Calculations on Sn2Pb2Ge4SeS7 (Cm) with optB86b-vdW (remark: doubtful: it includes the strain energy of another functional's geometry) yield an excess enthalpy over a mechanical mixture of Pm SnPbGe2Se4 and Pm SnPbGe2S4 of 7.603 meV per atom.